{"compound": "HfIn2CdN4", "space_group": "#121", "method": "DFT-r2SCAN", "magnetic moment per atom [μB/atom]": 0.00}
{"compound": "RuFe4Si5", "space_group": "#166", "method": "DFT-r2SCAN", "magnetic moment per atom [μB/atom]": 0.00}
{"compound": "VAl2O4", "space_group": "#74", "method": "r²SCAN+U", "magnetic moment per atom [μB/atom]": 0.00}
{"compound": "Hf2S", "space_group": "#194", "method": "rev-vdW-DF2", "magnetic moment per atom [μB/atom]": 0.00}
{"compound": "CaMg5Bi4", "space_group": "P-3m1", "method": "r²SCAN+rVV10", "magnetic moment per atom [μB/atom]": 0.00}
{"compound": "NbAlNa2O5", "space_group": "#46", "method": "DFT-r2SCAN", "magnetic moment per atom [μB/atom]": 0.00}
{"compound": "Be2Pd", "space_group": "#62", "method": "DFT-r2SCAN", "magnetic moment per atom [μB/atom]": 0.00}
{"compound": "Mg3B2O2", "space_group": "#166", "method": "r²SCAN+rVV10", "magnetic moment per atom [μB/atom]": 0.00}
{"compound": "NbTiLa2O3N3", "space_group": "#6", "method": "DFT-r2SCAN", "magnetic moment per atom [μB/atom]": 0.00}
{"compound": "α-KrF2", "method": "r²SCAN+rVV10", "magnetic moment per atom [μB/atom]": 0.00}
{"compound": "CaZnGaSi5As2", "space_group": "P-3m1", "method": "DFT-r2SCAN", "magnetic moment per atom [μB/atom]": 0.00}
{"compound": "SnTi2PbO6", "space_group": "#160", "method": "DFT-r2SCAN", "magnetic moment per atom [μB/atom]": 0.00}
{"compound": "Ti5B12O26", "space_group": "#5", "method": "r²SCAN+U", "remark": "the magnetic order is undecided", "magnetic moment per atom [μB/atom]": 0.05}
{"compound": "ZnCd2BeAs8", "space_group": "#21", "method": "r²SCAN+rVV10", "magnetic moment per atom [μB/atom]": 0.00}
{"compound": "In5F12", "space_group": "#204", "method": "r²SCAN+rVV10", "magnetic moment per atom [μB/atom]": 0.00}
{"compound": "Mo2RuAl4B2", "space_group": "Cmmm", "method": "DFT-r2SCAN", "magnetic moment per atom [μB/atom]": 0.00}
{"compound": "AlP", "space_group": "#46", "method": "DFT-r2SCAN", "magnetic moment per atom [μB/atom]": 0.00}
{"compound": "IrMgCa4", "space_group": "#216", "method": "DFT-r2SCAN", "magnetic moment per atom [μB/atom]": 0.00}
{"compound": "Al2Ga2Hg", "space_group": "#166", "method": "r²SCAN+rVV10", "magnetic moment per atom [μB/atom]": 0.00}
{"compound": "KB4N4", "space_group": "R3m", "method": "r²SCAN+rVV10", "magnetic moment per atom [μB/atom]": 0.00}
{"compound": "TiGe2", "space_group": "P6222", "method": "DFT-PBEsol", "magnetic moment per atom [μB/atom]": 0.00}
{"compound": "Cu2Ge3As2Te2", "space_group": "Imm2", "method": "r²SCAN+rVV10", "magnetic moment per atom [μB/atom]": 0.00}
{"compound": "Co3ZnTe4", "space_group": "#215", "method": "DFT-r2SCAN", "magnetic moment per atom [μB/atom]": 0.00}
{"compound": "RuWO4", "space_group": "Cmmm", "method": "r²SCAN+U", "magnetic moment per atom [μB/atom]": 0.00}
{"compound": "MnW2B2", "space_group": "#127", "method": "DFT-r2SCAN", "magnetic moment per atom [μB/atom]": 0.00}
{"compound": "BeSiN2", "space_group": "R3m", "method": "DFT-r2SCAN", "magnetic moment per atom [μB/atom]": 0.00}
{"compound": "Ga6As4O15", "space_group": "#2", "method": "DFT-r2SCAN", "magnetic moment per atom [μB/atom]": 0.00}
{"compound": "Pt3As2Se9", "space_group": "#157", "method": "r²SCAN+D4", "magnetic moment per atom [μB/atom]": 0.00}
{"compound": "Bi3Rh", "space_group": "#62", "method": "vdW-DF-cx", "magnetic moment per atom [μB/atom]": 0.00}
{"compound": "CoZnS2", "space_group": "#160", "method": "r²SCAN+rVV10", "magnetic moment per atom [μB/atom]": 0.00}
{"compound": "Tm10Zr4O23", "space_group": "Amm2", "method": "r²SCAN0", "remark": "4f moments left out", "magnetic moment per atom [μB/atom]": 0.00}
{"compound": "In8SbAs7", "space_group": "#216", "method": "r²SCAN+rVV10", "magnetic moment per atom [μB/atom]": 0.00}